Calculated properties

| crystal | system | method | remark | mean energy of the minority-spin Ge s level in the conduction band (above the valence band edge) [eV] | bottom of the minority-spin Ge s level in the conduction band (above the valence band edge) [eV] | top of the minority-spin Ge s level in the conduction band (above the valence band edge) [eV] | filling of the minority-spin Ge s level in the conduction band [%] | share on Ge of the minority-spin Ge s level in the conduction band [%] |
|---|---|---|---|---|---|---|---|---|
| AlAs (F-43m) with Ge on 1.56% of the Al sites (3.4×10²⁰ cm⁻³) | periodic array of neutral dopants, at the undoped r2SCAN lattice, no spin-orbit coupling | DFT-r2SCAN | not checked against measurements | 1.86 | 1.58 | 1.94 | 17 | 29 |